We ran r2SCAN+U on CdNiO2 (No. 227) and found that its volume per atom is 11 Å³/atom.
When Mg2Se5Ti2 (No. 1) is calculated with r2SCAN+rVV10, the volume per atom is 21 Å³/atom.
We ran r2SCAN+rVV10 on CrN5P2 (No. 129) and found that its volume per atom is 11 Å³/atom.
When CGa7 (No. 2) is calculated with DFT-r2SCAN, the volume per atom is 19 Å³/atom.
We ran DFT-r2SCAN on Al3CoFe (No. 99) and found that its volume per atom is 12 Å³/atom.
We ran DFT-HSE06 on Cu3GeO4 (No. 12) and found that its volume per atom is 11 Å³/atom.
We ran DFT-r2SCAN on AgOPt3 (No. 10) and found that its volume per atom is 15 Å³/atom.
We ran DFT-r2SCAN on VPdAu3 (Cm) and found that its volume per atom is 16 Å³/atom.